GeSiB2As4O13 [#1] was studied in HSE, where its formation energy equals -1.79 eV per atom.
Ag2ZnSiTe4 [#82] (temperature: 300, bands: hse06, carriers: electrons, doping: 19) was studied in strained cells' levels (r²SCAN, without spin-orbit coupling), where its electrons' deformation potential equals 5.7 eV.
KTeOF3 [#4] was studied in at 0 K, r²SCAN, where its largest clamped Pockels coefficient r equals 3.37 pm/V, its largest clamped n³r over the permittivity along the field equals 2.06 pm/V and its clamped n³r in the best direction equals 11.2 pm/V.
Within r²SCAN, CsRb8AuO [#63] is found to have a formation energy of -0.32 eV per atom.
β-In2Se3 [#166] (carriers: both) was studied in HSE06 with spin-orbit coupling where it matters, averaged at 300 K, over all directions, where its mean hole mass in HSE06 equals 0.58 mₑ.
Within r²SCAN with the gap of HSE06, with independent particles, rutile TiO2 is found to have a highest principal refractive index at 450 nm of 2.82.
The (31-2) surface of NaSr2Y2AsS4 [#12] was studied in r²SCAN, where its surface energy equals 0.48 J/m².
Within r²SCAN, the (100) surface of CuSc2Te4 [#227] is found to have a surface energy of 0.42 J/m².
Within r²SCAN, In2O3 [#14] (non-spin-polarized) is found to have a computed least direct gap of 1.37 eV. In experiments on In2O3 (Ia-3), the optical gap is 3.7 eV.
Ag3Hg2In [P2/c] was studied in r²SCAN, where its net magnetic moment equals 0.00 μB per atom.
CaMgCd2O4 [#31] was studied in HSE, where its computed band gap equals 2.89 eV.
Within Boltzmann equation in r²SCAN+rVV10, InSbTe [#62] (temperature: 300) is found to have a mean lattice thermal conductivity at 300 K by the Boltzmann equation in r2SCAN of 3.09 W/(m K), a lattice thermal conductivity in its worst direction at 300 K by the Boltzmann equation in r2SCAN of 0.74 W/(m K), a ratio of the best direction's lattice thermal conductivity to the worst's at 300 K by the Boltzmann equation in r2SCAN of 8.17, a mean width of the phonons, as a share of their frequency, at 300 K by the Boltzmann equation in r2SCAN of 1.30 % and a share of the lattice thermal conductivity that is tunnelling between modes at 300 K by the Boltzmann equation in r2SCAN of 1.00 %.
Within r²SCAN, Mg2W3O8 [#186] is found to have a formation energy of -2.42 eV per atom.
ZnAu2O2 [#139] was studied in r²SCAN, where its density equals 8.00 g/cm³ and its cohesive energy equals 3.32 eV/atom.
A zinc interstitial (Zn_i) in K2Zn3Sn2Sb6 [#217] was studied in r²SCAN (remark: in a cell of 26 atoms, may include the filling of a band), where its binding energy of one added Zn atom equals -0.50 eV and its voltage for one added Zn atom equals -0.25 V.
Within GGA-PBEsol, Li3MgHf8Zr4N16 [#139] is found to have a bulk modulus of 252 GPa.